* Ge3C (P3m1, No. 156), Vac(Ge)⁰ defect (site 6 of 6), 32-atom host supercell, Ge-rich regime: PET-OMAD-S (machine-learned potential) (remark: doubtful: a label or description may not fit the structure that was computed) defect formation enthalpy ΔH_f 0.08 eV
* nickel trialuminide (NiAl3) (R-3m, No. 166), (11-20) surface, thickness t = 5.7 Å: GGA-PBE N(E) within ~0.2 eV of E_F 0.471 states/eV per atom
* NbSiC2 (P3m1, No. 156), Sb(Nb) defect (site 1 of 2), substitution level 1/8: r²SCAN ΔE_sub 3.58 eV
* vanadium disulfide (VS2) (P6_3/mmc, No. 194), 2D slab, number of layers: 2: PBE+D3(BJ) mean nearest-neighbor separation 2.343 Å, vertical distance between the top and bottom atoms 8.839 Å, mean layer spacing 5.854 Å
* α-tungsten diphosphide, (110) surface, thickness t = 8.7 Å: GGA-PBE N(E) within ~0.2 eV of E_F 0.474 states/eV per atom
* SnGeSi4N8 (R3m), neutral N vacancy (next to 1 Ge and 3 Si), 28-atom cell: WC (remark: doubtful) net spin magnetic moment per cell 0.141 μB, maximum local spin moment 0.011 μB
* B2NAs (P1, No. 1): GFN1-xTB (tight binding) V/N 10.5 A^3/atom
* NaSnP (Cmc2_1, No. 36), S(P) defect, ε_biaxial = +1%, strain plane (10-10) in the ordered-cell basis, doping level 1/8: GGA-PBE (remark: doubtful) net spin magnetic moment per cell 0.288 μB, maximum local spin moment 0.038 μB
* B2 ScAg (Pm-3m): DFT-LDA N(E) within ~0.2 eV of E_F 0.877 states/eV per atom, average Fermi velocity 4.192 10⁵ m/s
* Y2InCu3O6 (C2/m, No. 12): SevenNet-0+D3(BJ) (machine-learned potential) incompressibility 118 GPa
* AsSbSeTe2 (R3m, No. 160), 2D slab, number of layers: 2: PBE+D3(BJ) CBM depth below vacuum 4.20 eV
* Sc2GaAlO6 (Cm, No. 8): GGA-PBE theoretical widest gap in the density of states around E_F 2.843 eV, theoretical E_gap (HOMO-LUMO) 2.843 eV
* TiTaSi2 (P-6m2, No. 187), (11-20) surface, thickness t = 5.8 Å: GGA-PBE (remark: doubtful: it includes the strain energy of another functional's geometry) E_surf 1.99 J m-2
* Cr2F5 (C2/c), neutral Cr vacancy (6-fold site), 28-atom cell: r²SCAN mean radial shift ⟨Δr⟩ of the defect's first neighbours (negative if inward) 0.276 Å, maximum host-atom displacement 0.922 Å
* ordered In1.5Al0.5O3 (R3, No. 146), Pb(Al) defect, substitution level 1/4: PBE+D3 (remark: doubtful) net spin magnetic moment per cell 0.481 μB, maximum local spin moment 0.221 μB
* MgZn5O6 (P3m1, No. 156): r2SCAN+D3(BJ) theoretical widest gap in the density of states around E_F 1.480 eV, theoretical E_gap (HOMO-LUMO) 1.480 eV